* In4AlP2As3 in Cm, (010) slab, 4.2 Å thick film: HISS ionization potential 6.0 eV
* barium magnesium bismuth hydride BaMgBiH in P3m1, (11-20) slab, 4.8 Å thick film: HSE06 ionization potential 4.0 eV
* W2Se3Te in P2/m, sheet, 1 layer: HSE06+D3(BJ) (remark: doubtful) ionization potential 5.6 eV
* InAl2NP2 in I-4m2, (100) surface, 7.5 Å film: r2SCAN ionization potential 4.9 eV
* Ga3TeSeS, aluminum-for-gallium substitution (next to 1 Ga, 1 S and 2 Te) in a sheet, 8.33% Al doping: HSE06 (remark: doubtful) ionization potential 5.8 eV
* Ge3O4, (010) film, roughly 12 angstroms thick: vdW-DF-C09 ionization potential 5.9 eV
* Ga4Se3S in C2/m, sheet, number of layers: 2: rVV10 ionization potential 5.8 eV
* YHOSe in P21/m, (100) slab, 10.3 Å thick film: r²SCAN+D3(BJ)-ATM ionization potential 5.5 eV
* MgSnGe2O6 in R3, sheet, number of layers: 3: r²SCAN+SOC (remark: doubtful) ionization potential 6.2 eV
* chalcopyrite AISe in I-42d, (110) slab, 4.3 Å thick film: WC ionization potential 5.9 eV
* BaCuBiSe3 in P21/m, (010) surface, 8.3 Å film: r²SCAN+SOC ionization potential 4.4 eV
* NiF3 (nickel(III) fluoride), (11-20) film, thickness of about 10 Å, with substitution of the outermost F by Cl: r2SCAN ionization potential 6.5 eV